First-principles data

F-43m 3C-SiC with V impurities filling 3.12% of the C sites (N_V = 1.5×10²¹ cm⁻³), ordered doping, neutral 3m-symmetry centers, lattice parameters constrained to undoped r2SCAN values, excluding spin-orbit coupling / TASK on r2SCAN geometries (remark: not checked against measurements; the valence band edge is ill-defined) / calculated centre of the lowest majority-spin V d defect level in the gap relative to the valence-band edge: 0.29 eV / calculated bottom of the lowest majority-spin V d level in the gap (above the valence band edge): 0.10 eV / calculated top of the lowest majority-spin V-d gap state relative to the VBM: 0.45 eV / filling of the lowest in-gap V d level (majority spin): 100 % / share on V of the lowest majority-spin V d level in the gap: 47 %